We ran PBEsol on Ca1 Li2 S4 Sn1 [I-42m] and found that its formation enthalpy is -1.21 eV per atom. When Ba3 Ge1 S4 Se1 [R3m] is calculated with rev-vdW-DF2, the formation enthalpy is -1.67 eV per atom. We ran r²SCAN+rVV10 on CsAgI2 [I-4m2] and found that its formation enthalpy is -1.03 eV per atom. We ran PBE on cubic Laves phase YFe2 and found that its formation enthalpy is -0.07 eV per atom. When K1 N1 O1 [P2_1/m] is calculated with r2SCAN, the formation enthalpy is -0.85 eV per atom. When Cd1 Ge1 Mg1 Se4 [I-4] is calculated with r2SCAN, the formation enthalpy is -0.75 eV per atom. When La3Ni2Ge2As [R-3m] is calculated with r2SCAN, the formation enthalpy is -1.00 eV per atom. We ran r2SCAN on Rb3Lu2(AsO4)3 [C2/c] and found that its formation enthalpy is -2.29 eV per atom. When K1 O6 Sb1 Te1 [P312] is calculated with r2SCAN, the formation enthalpy is -1.50 eV per atom. When Pa3Co4Ni2Ga5 [Immm] is calculated with r2SCAN, the formation enthalpy is -0.31 eV per atom. We ran r2SCAN on C3 Re1 Ti2 [P6_3/mmc] and found that its formation enthalpy is -0.58 eV per atom. When Ir1 Rh6 Sc1 [Fm-3m] is calculated with r2SCAN, the formation enthalpy is -0.39 eV per atom. When Li2MgTiO3 [R3m] is calculated with r2SCAN, the formation enthalpy is -2.37 eV per atom. When B4 Ga1 Nb2 Ta1 [P-6m2] is calculated with PBEsol, the formation enthalpy is -0.73 eV per atom. When K1 O4 Sr1 Ta1 [I4mm] is calculated with r2SCAN, the formation enthalpy is -2.98 eV per atom. We ran r²SCAN+rVV10 on I4 Li2 Mg1 [Pmn2_1] and found that its formation enthalpy is -1.27 eV per atom. When cubic perovskite PrAlO3 is calculated with r2SCAN, the formation enthalpy is -3.57 eV per atom. We ran optB86b-vdW on In2 O5 Ti1 [Imm2] and found that its formation enthalpy is -2.22 eV per atom. When Ca1 Cd1 O6 Sn2 [R3] is calculated with HSE06, the formation enthalpy is -1.85 eV per atom. We ran r²SCAN+D4 on O2 Se1 [Ama2] and found that its formation enthalpy is -0.73 eV per atom. In experiments on O2 Se1 (tetragonal, P42/mbc), the formation enthalpy is -225.4 kJ/mol (298.15 K). When ScSeBr [Pmmn] is calculated with r²SCAN+D4, the formation enthalpy is -1.97 eV per atom. When Ba1 Bi2 Pt2 [P2_1/m] is calculated with r²SCAN+rVV10, the formation enthalpy is -0.69 eV per atom. When Bi2 I2 Mg1 [R-3m] is calculated with r²SCAN+rVV10, the formation enthalpy is -0.70 eV per atom. We ran r2SCAN on Ge1 Ir3 Mg2 [P4/mmm] and found that its formation enthalpy is -0.35 eV per atom.